First-principles data

1. ZnMgSi2O6 (space group I222): r2SCAN+D3(BJ)-ATM (remark: doubtful: it includes the strain energy of another functional's geometry) mixing enthalpy with respect to Ibam ZnSiO3 and Ibam MgSiO3 -3.049 meV/atom
2. ZnMg3Si4O12 (space group C2): HSE12s (remark: doubtful: it includes the strain energy of another functional's geometry) mixing enthalpy with respect to Ibam ZnSiO3 and Ibam MgSiO3 -1.670 meV/atom